Computed values

LAK on r2SCAN geometries run on amorphous InGaZnO₄ generated with a cooling rate of 270 K/ps, Zn atom (bonded to 4 O; 3.24 Å from the defect) at interstitial H (charge -1; as a hydroxyl; nearest metals Zn at 2.5 Å, Ga at 2.6 Å, Zn at 2.6 Å, Ga at 2.8 Å and In at 2.8 Å) (remark: such values missed their lab check; a learned potential made the glass; it may ionize in a larger cell; metals trap two of the electrons, and in HSE06 such forms are almost never as stable as charge +1) finished: nuclear quadrupole coupling constant C_Q of ⁶⁷Zn = -28.6 MHz